K3MnCl5 [I4/mcm], spins alternating (101) planes
functional: HSE06
calculated band gap: 5.59 eV